{"compound": "Sn4GaAu5", "space_group": "P1", "method": "r2SCAN", "mean Bader charge on gold atoms [e]": -0.69, "mean Bader charge on gallium atoms [e]": 0.64, "mean Bader charge on tin atoms [e]": 0.70}
{"compound": "MgLa3N", "space_group": "Cmmm", "method": "r2SCAN+rVV10", "plasma frequency ωp [eV]": 2.91, "RMS Fermi velocity [×10⁵ m/s]": 3.28, "electrical resistivity times electron MFP [×10⁻¹⁶ Ω m²]": 20.5, "smallest intraband plasma frequency [eV]": 2.42, "largest intraband plasma frequency [eV]": 3.25, "product of resistivity and electron mean free path along the most favourable axis [×10⁻¹⁶ Ω m²]": 16.5}
{"compound": "VPb2NaF8", "space_group": "P-1", "method": "r2SCAN+U shifted to the HSE06 gap", "long-wavelength index of refraction": 1.65, "electronic dielectric constant": 2.71, "optical constant n at 589 nm": 1.67, "long-wavelength refractive-index anisotropy": 0.035, "birefringence at a wavelength of 589 nm": 0.037, "Abbe coefficient": 49}
{"compound": "Ru5Nb4Sc", "space_group": "P4/mmm", "method": "r2SCAN", "worst-axis ρ0λ [×10⁻¹⁶ Ω m²]": 25.3, "degree of transport spin polarisation [%]": -2}
{"compound": "AuAlBr5", "space_group": "C2/c", "method": "r2SCAN+rVV10", "minimum aluminum–bromine bond distance d_min [Å]": 2.25, "minimum gold–bromine bond distance d_min [Å]": 2.48}
{"compound": "Al4Cu3Rh", "space_group": "P4/mmm", "method": "r2SCAN", "unscreened Drude plasma energy [eV]": 5.72, "smallest eigenvalue of the unscreened plasma frequency tensor [eV]": 4.99, "lowest plasmon excitation energy [eV]": 18.03, "localised surface plasmon Q factor (−ε1/ε2) for 633 nm light": 0.44, "absorptance averaged over the solar spectrum in the opaque limit [%]": 32, "daylight transmittance of a 10 nm film [%]": 19}
{"compound": "Mo5Sb4", "space_group": "I4/m", "method": "r2SCAN", "mean Bader charge on molybdenum atoms [e]": 0.26, "mean Bader charge on antimony atoms [e]": -0.33}
{"compound": "Eu2SrSbI3", "space_group": "P4/mmm", "method": "r2SCAN+rVV10", "Eu local moment [μ_B]": 6.92, "Sb local moment [μ_B]": -0.07}
{"compound": "Rh3Fe5", "space_group": "Cmmm", "method": "r2SCAN", "G [GPa]": 105, "E [GPa]": 271, "Poisson's coefficient ν": 0.28, "ρ_calc [g/cc]": 9.37, "bulk modulus B [GPa]": 210, "universal anisotropy index A^U": 0.20}
{"compound": "SnPd2Y2", "space_group": "P4/mbm", "method": "r2SCAN", "small-sphere absorption in water over the 400–700 nm range [μm²/μm³]": 16, "small-sphere absorption in water over the 700–1350 nm range [μm²/μm³]": 6.6}
{"compound": "LiSr2Fe2N3", "space_group": "C2/c", "method": "r2SCAN shifted to the HSE06 gap", "refractive index along the b axis at 589 nm": 2.88, "refractive index at 41° from [001] at a wavelength of 589 nm": 2.95, "RI at 589 nm (vibration direction 37° from a)": 3.90}
{"compound": "Bi3SnY8Te4", "space_group": "R-3m", "method": "r2SCAN+rVV10", "Im ε_inter at ħω = 3 eV": 9.1, "Im ε_inter at ħω = 5 eV": 9.0}
{"compound": "CoFeP2", "space_group": "Pmn21", "method": "r2SCAN", "44 component of the elastic stiffness tensor in Voigt notation [GPa]": 154, "55 component of the elastic stiffness tensor in Voigt notation [GPa]": 152, "66 component of the elastic stiffness tensor in Voigt notation [GPa]": 136}
{"compound": "Mn2Co2IrPtGa2", "space_group": "P-4m2", "method": "r2SCAN", "formation energy per atom [eV atom⁻¹]": -0.46}
{"compound": "ytterbium tantalate", "space_group": "C2/c", "method": "r2SCAN", "44 component of the elastic stiffness tensor in Voigt notation [GPa]": 61.8, "55 component of the elastic stiffness tensor in Voigt notation [GPa]": 106, "66 component of the elastic stiffness tensor in Voigt notation [GPa]": 70.9, "15 component of the elastic stiffness tensor in Voigt notation [GPa]": 6.6, "25 component of the elastic stiffness tensor in Voigt notation [GPa]": -8.8, "35 component of the elastic stiffness tensor in Voigt notation [GPa]": -24.7}
{"compound": "Hf9TiIn2", "space_group": "P4/mmm", "method": "r2SCAN", "dNN(Hf–Hf) [Å]": 3.08, "minimum hafnium–titanium bond distance d_min [Å]": 3.08, "minimum hafnium–indium bond distance d_min [Å]": 3.12}
{"compound": "Ga3InPd4Sr2", "space_group": "P-4m2", "method": "r2SCAN", "real part of the dielectric function at 633 nm": -13, "dielectric loss factor ε″ at 633 nm wavelength": 9.5}
{"compound": "Fr2YbF4", "space_group": "I4/mmm", "method": "r2SCAN", "net spin moment μS from a spin-orbit calculation [μB per formula unit]": 0.05}
{"compound": "Pt12VSc3", "space_group": "P4/mmm", "method": "r2SCAN", "DOS(EF) [per eV per atom]": 0.67}
{"compound": "Sr2AgSi2", "space_group": "C2/m", "method": "r2SCAN", "main component Vzz of the EFG tensor at Ag [×10²¹ V/m²]": 18.6, "asymmetry parameter of the electric field gradient at Ag": 0.13}
{"compound": "AuSbOS", "space_group": "P21", "method": "r2SCAN shifted to the HSE06 gap", "lowest photon energy with direct absorption coefficient α_dir ≥ 1 μm⁻¹ [eV]": 2.79, "calculated E_onset − Eg [eV]": 0.00, "lowest photon energy with direct absorption coefficient α_dir ≥ 10 μm⁻¹ [eV]": 3.38, "optical absorption coefficient for vertical transitions at a wavelength of 589 nm [per μm]": 0.00, "maximum theoretical PV efficiency for a 0.5-micrometer-thick absorber (direct absorption only) [%]": 7.0}
{"compound": "InAuPd3", "space_group": "Cmcm", "method": "r2SCAN", "DOS(EF) [per eV per atom]": 0.41}
{"compound": "Ga4SrS7", "space_group": "Pmn21", "method": "r2SCAN shifted to the HSE06 gap", "long-wavelength index of refraction": 2.27, "electronic dielectric constant": 5.15, "optical constant n at 589 nm": 2.36, "long-wavelength refractive-index anisotropy": 0.070, "birefringence at a wavelength of 589 nm": 0.079, "Abbe coefficient": 19}
{"compound": "La4Pt2Au", "space_group": "I41/amd", "method": "r2SCAN", "occupation n_5d per La atom": 2.1, "normalized first moment of the occupied La 5d projected density of states about EF [eV]": -2.26, "occupation n_4f per La atom": 0.2, "normalized first moment of the occupied La 4f projected density of states about EF [eV]": -2.48, "occupation n_5d per Pt atom": 8.9, "normalized first moment of the occupied Pt 5d projected density of states about EF [eV]": -3.75}